Calculated properties

With HISS, we obtain for UGeSe [I4/mmm] (+1.5% uniaxial strain along [001], other dimensions held) a largest spin moment on one atom of 2.321 μB. In experiments on unstrained UGeSe (UGeTe type, I4/mmm), the ordered moment is 0.3 μB (for U).

With r²SCAN, we obtain for Ti$_{4}$Ru$_{8}$SnGe$_{3}$ [Pm$\bar{3}$m] a formation energy of -0.73 eV/atom.

Calculations on VNi [P4/mmm] with PBEsol yield a lowest optical phonon at the zone centre (negative if imaginary) of 206.6 cm⁻¹.

Calculations on Nb3CuFe2 [P4/mmm] with r²SCAN yield a volume of 14.7 Å³/atom.